First-principles data

Q: What does r²SCAN+rVV10 give for orthorhombic ScTe<sub>2</sub> (Cmcm)?
A: The states at the Fermi level is 0.19 per eV per atom.

Q: What does r2SCAN meta-GGA give for Ti3TaRh4 (Pmma)?
A: The states at the Fermi level is 0.81 per eV per atom.

Q: What does r2SCAN meta-GGA give for Ca3Pt2Ga9 (Immm)?
A: The states at the Fermi level is 0.31 per eV per atom.

Task: estimate the r2SCAN meta-GGA result for rhombohedral Zr<sub>2</sub>Ag<sub>2</sub>Zn<sub>15</sub> (R-3m).
Answer: states at the Fermi level 0.27 per eV per atom

Q: What does r2SCAN meta-GGA give for tetragonal YMgRh<sub>4</sub>Ga<sub>2</sub> (P4/mmm)?
A: The states at the Fermi level is 0.26 per eV per atom.

Q: What does r2SCAN meta-GGA give for Sr2NiGa7 (P-4m2)?
A: The states at the Fermi level is 0.36 per eV per atom.

Q: What does r²SCAN+rVV10 give for trigonal Nb<sub>5</sub>Te<sub>8</sub> (P312)?
A: The states at the Fermi level is 0.31 per eV per atom.

Q: What does r2SCAN meta-GGA give for tetragonal Mg<sub>2</sub>Ir<sub>5</sub>AlSi<sub>2</sub> (P4/mbm)?
A: The states at the Fermi level is 0.30 per eV per atom.